First-principles data

MACE-MPA-0 (machine-learned potential) predicts that the neutral In vacancy (V_{In}) (site 5 of 5) in GaIn5P4Sb2 (No. 156) (36 atoms per supercell, pure elements as reference) has a ΔEf of 1.04 eV. HSE06 hybrid DFT predicts that a neutral W antisite on the Mo site (W_{Mo}) in MoW2N3 (No. 5) (36 atoms per supercell, pure elements as reference) (remark: doubtful: it includes the strain energy of another functional's geometry) has a ΔEf of 0.54 eV. GGA-PBEsol predicts that a neutral Ni antisite on the Pt site (Ni_{Pt}) (site 1 of 2) in Ni8PdPt6 (No. 12) (30 atoms per supercell, pure elements as reference) has a ΔEf of 0.25 eV. MACE-MPA-0 (machine-learned potential) predicts that neutral C at an interstitial site (C_{i}) in AlY6Sb2 (No. 189) (27 atoms per supercell, pure elements as reference) has a ΔEf of -0.71 eV. GGA-PBEsol predicts that a neutral Ir antisite on the Y site (Ir_{Y}) in In4Ir2Y3 (No. 174) (27 atoms per supercell, pure elements as reference) has a ΔEf of 3.29 eV. mBEEF predicts that a neutral Te-on-Ca antisite (site 1 of 2) in Ca2AgTeO6 (P1) (30-atom cell, from the pure elements) (remark: doubtful: it includes the strain energy of another functional's geometry) has a ΔEf of 4.54 eV. r2SCAN+rVV10 predicts that a neutral C self-interstitial (C_{i}) in In2Y6CO (No. 225) (30 atoms per supercell, pure elements as reference) has a ΔEf of 0.71 eV. r2SCAN meta-GGA gives the neutral P vacancy (V_{P}) (site 1 of 2) in In3PAsSb (No. 115) (24 atoms per supercell, pure elements as reference) a ΔEf of 2.04 eV. r2SCAN meta-GGA predicts that a neutral Yb-on-Cd antisite in YbCdGe (P31m) (27-atom cell, from the pure elements) (remark: doubtful: it includes the strain energy of another functional's geometry) has a ΔEf of -0.34 eV. WC predicts that the neutral Y vacancy (V_{Y}) in GaZnCuY3Mg3 (No. 143) (27 atoms per supercell, pure elements as reference) (remark: doubtful: it includes the strain energy of another functional's geometry) has a ΔEf of 3.28 eV. BEEF-vdW predicts that a neutral Ag antisite on the In site (Ag_{In}) in InAgCa2 (No. 225) (32 atoms per supercell, pure elements as reference) (remark: doubtful: it includes the strain energy of another functional's geometry) has a ΔEf of 0.05 eV. r2SCAN+rVV10 gives neutral H at an interstitial site (H_{i}) in PbCs2Cl2At2 (No. 139) (35 atoms per supercell, pure elements as reference) (remark: doubtful: it includes the strain energy of another functional's geometry) a ΔEf of 2.07 eV. r2SCAN meta-GGA gives the neutral Pd vacancy (V_{Pd}) in BiPdMg2 (No. 123) (32 atoms per supercell, pure elements as reference) a ΔEf of 1.48 eV. r2SCAN meta-GGA predicts that a neutral Ge antisite on the Si site (Ge_{Si}) (site 2 of 4) in ordered Si0.5Ge0.125Sn0.375 (No. 156) (32 atoms per supercell, pure elements as reference) has a ΔEf of -0.13 eV. r2SCAN+D3(BJ) predicts that a neutral Cd antisite on the Te site (Cd_{Te}) (next to 4 Cd) in ordered Cd0.5Zn0.5Te (No. 115) (32 atoms per supercell, pure elements as reference) (remark: doubtful) has a ΔEf of 3.28 eV. SCAN+rVV10 predicts that a neutral S antisite on the Pb site (S_{Pb}) (site 1 of 7) in Pb7SSe2Te4 (No. 1) (28 atoms per supercell, pure elements as reference) (remark: doubtful: it includes the strain energy of another functional's geometry) has a ΔEf of 1.63 eV. GGA-PBEsol predicts that the neutral Si vacancy (V_{Si}) (site 2 of 2) in ZnMgSiO4 (No. 8) (28 atoms per supercell, pure elements as reference) has a ΔEf of 12.50 eV. MACE-MPA-0+D3(BJ) (machine-learned potential) gives a neutral Zn self-interstitial (Zn_{i}) in ZnGaInO4 (No. 160) (28 atoms per supercell, pure elements as reference) a ΔEf of 3.09 eV. DFT-LDA gives the neutral N vacancy (V_{N}) (site 1 of 6) in Al2ScN3 (No. 8) (36 atoms per supercell, pure elements as reference) (remark: doubtful: it includes the strain energy of another functional's geometry) a ΔEf of 4.90 eV. GGA-PBEsol predicts that a neutral As antisite on the In site (As_{In}) (site 4 of 7) in In7PAs4Sb2 (No. 1) (28 atoms per supercell, pure elements as reference) has a ΔEf of 1.55 eV. GGA-PBEsol predicts that the neutral In vacancy (V_{In}) in Ga2In3Ba3 (No. 194) (32 atoms per supercell, pure elements as reference) has a ΔEf of 1.56 eV. r2SCAN meta-GGA gives a neutral Au interstitial in Au8Ag3Ga2 (Cmmm) (26-atom cell, from the pure elements) a ΔEf of -0.33 eV. r2SCAN meta-GGA gives a neutral Ti vacancy (next to 8 Al, 1 Ta and 3 Ti) in Ti5TaAl6 (Cmmm) (36-atom cell, from the pure elements) a ΔEf of 2.31 eV. HSE06 hybrid DFT gives a neutral Au antisite on the Ag site (Au_{Ag}) in Ag3Au2La3 (No. 189) (24 atoms per supercell, pure elements as reference) (remark: doubtful: it includes the strain energy of another functional's geometry) a ΔEf of -0.84 eV. GGA-PBEsol predicts that the neutral Lu vacancy (V_{Lu}) in LuH2O2Cl (No. 11) (24 atoms per supercell, pure elements as reference) has a ΔEf of 13.31 eV. r2SCAN meta-GGA gives the neutral Rh vacancy (V_{Rh}) (site 2 of 3) in PtRh3Y4 (No. 123) (32 atoms per supercell, pure elements as reference) a ΔEf of 1.32 eV. SevenNet-l3i5 (machine-learned potential) predicts that a neutral Al vacancy in RhCoZnAl (F-43m) (32-atom cell, from the pure elements) has a ΔEf of 3.24 eV. PBEsol+D3 gives the neutral Rb vacancy (V_{Rb}) in AgRbCsSb (No. 11) (32 atoms per supercell, pure elements as reference) (remark: doubtful: it includes the strain energy of another functional's geometry) a ΔEf of 2.04 eV. HSE06 hybrid DFT predicts that the neutral Ti vacancy (V_{Ti}) in Pt3Ir3Ti2 (No. 47) (32 atoms per supercell, pure elements as reference) (remark: doubtful: it includes the strain energy of another functional's geometry) has a ΔEf of 5.01 eV. SOGGA predicts that a neutral Al antisite on the Mg site (Al_{Mg}) (site 1 of 2) in AlMg3B8 (No. 191) (48 atoms per supercell, pure elements as reference) has a ΔEf of -0.21 eV. r2SCAN+rVV10 predicts that a neutral Zr antisite on the Ni site (Zr_{Ni}) (5-fold site) in Ni3PtZr2Si4 (No. 115) (40 atoms per supercell, pure elements as reference) (remark: doubtful: it includes the strain energy of another functional's geometry) has a ΔEf of 4.71 eV. r2SCAN meta-GGA predicts that a neutral N antisite on the C site (N_{C}) in Nb2Hf2CN3 (No. 10) (32 atoms per supercell, pure elements as reference) has a ΔEf of -1.69 eV.